CsSrGe2 in Pmmn, orthorhombic by DFT (PBE) → net magnetic moment μ 0.00 Bohr magnetons per atom
Co2Ni4Zn3 (001) surface in P2/m, monoclinic by RPBE → H adsorption energy (RPBE) -0.34 eV, adsorption energy of CH3 calculated with the RPBE functional 1.07 eV, RPBE adsorption energy difference ΔE_H − ΔE_CH3 -1.41 eV
NV⁻ in diamond with side Si and back Si at (−0.7, +2, +0.5)% strain by VASP (PBE) → D value 2831 MHz, non-axial zero-field splitting parameter E 479 MHz, isotropic hyperfine coupling of ¹³C at C1 148 MHz
Li3AgO2 in Ibam, orthorhombic by r2SCAN meta-GGA → high-frequency dielectric constant ε∞ (r2SCAN) 4.24
CdTe with 10^16.65 phosphorus dopant atoms per cubic centimetre, synthesized at 800 °C with the anion share set to 0.2 by our DFT code (r²SCAN) → base-10 logarithm of the hole concentration per cm³ 17.00, thermal ionisation energy of the acceptor 0.0498 eV, compensating charge density (log10 of the value in cm⁻³) 14.48, dopant chemical potential relative to saturation -1.05 eV
NdNiRuAsP in P4/nmm, tetragonal by r2SCAN meta-GGA → ρ_calc 8.30 g/cm³, ΔE vs. competing phases 100 meV/atom, DOS at the Fermi level 0.51 per eV per atom
CsAu3Sn4 in P-3m1, (0001) surface by DFT (PBE) → work function 1.55 eV
Hf2N2ICl (001) surface in P21/m, monoclinic by r²SCAN+D4 → IP 5.95 eV
BaLu2O4 in Fd-3m, cubic by DFT-LDA → net magnetic moment μ 0.00 Bohr magnetons per atom
Pt2Be (211) surface in I4/mcm, tetragonal by DFT (PBE) → surface energy per unit area 1.59 J m-2
Zr2Ir9Pt4Al5 (113) surface in P4/mmm, tetragonal by r2SCAN meta-GGA → surface energy per unit area 2.37 J m-2
Li2PdO2 in Immm, orthorhombic by mBJ → mBJ-calculated energy gap Eg 2.33 eV
Y6TeO12 in R-3, rhombohedral, ion: Cu, by: interstitial, directions: 1 by r²SCAN (on a learned potential's structures, which DFT didn't relax again where its forces were small, with any size correction from that potential's own relaxations) → migration energy of interstitial copper 1.46 eV
ZnO grown in a hydrogen ambient (10^0 bar, 1000 °C, anion share 1) with Na at a doping level of 10^17 cm⁻³ and given a post-growth anneal at 900 °C by HSE (33% exact exchange) defect energies in mass-action equations (remark: hydrogen from H2 or its compound with the anion, whichever gives it the lower chemical potential) → Fermi level at 300 K 0.425 eV, log10 of the solubility limit in cm⁻³ 17.72, dopant chemical potential relative to saturation -0.274 eV
K2Se2S in Cmc21, interstitial H by the study of a defect (r²SCAN+rVV10, against HSE06's band edges) → defect formation energy E_f (EF at midgap, most favorable chemical potentials) 1.25 eV
TlBiW2O8 in C2/c, monoclinic, Nb incorporated on the W sublattice by the study of a defect (r²SCAN, against HSE06's band edges) → E_peak of the acceptor emission 1.66 eV, classical capture barrier height in the configuration coordinate diagram 0.53 eV